DFT results

## monoclinic HfO2, S-on-O substitution neighboring a W-on-Hf substitution, charge -1, spin 3/2, on the O site with 3 Hf at a mean 2.08 Å, about C1 symmetry, nucleus: Hf with 7 O at 2.05 to 2.31 Å, 3.13 Å from the atom with the most spin
r2SCAN on HSE06 geometries results
remark: hardly checked against measurements for such a metal; the isotropic part lacks core polarization
¹⁷⁷Hf Fermi contact hyperfine interaction: 5.42 MHz
axial part (A∥ − A_iso)/2 of the ¹⁷⁷Hf hyperfine tensor: -0.14 MHz